DFT results

HSE06 ΔSCF on r2SCAN geometries run on InGaZnO4 in the amorphous state, O atom (neighbours Ga at 1.90 Å (which has 4 O), Zn at 2.05 Å (4 O), In at 2.16 Å (5 O), In at 2.30 Å (6 O)), pristine structure from quench run 3 (remark: not checked against measurements; a learned potential made the glass) finished: O 1s core-level shift (CLS) from the mean O binding energy in the pristine film = 0.29 eV